LaAuCu<sub>2</sub>, slab model of the (11-20) surface, about 9 Å thick, orientation given in the ordered crystal's axes, with silver in place of the outermost gold
functional: r²SCAN
calculated band gap: 0.0 eV

LaTa<sub>2</sub>Ir<sub>2</sub> (I4/mmm), Mn substitutional on Ir, 1 of 10 replaced
functional: GGA-PBEsol
density of states within about 0.4 eV of the Fermi level: 0.621 states/eV per atom